Calculated properties

| Formula | Symmetry | Functional | Result |
|---|---|---|---|
| NiAuSnBi | #156 | MACE-MPA-0 (machine-learned potential) | formation energy from the elements -0.14 eV per atom |
| FeRhNi2 | I4/mmm | r2SCAN meta-GGA | density of states within about 0.4 eV of the Fermi energy 0.587 states/eV per atom; DOS spin polarization near EF -41.59 %; largest local magnetic moment (spin contribution) 3.241 Bohr magnetons |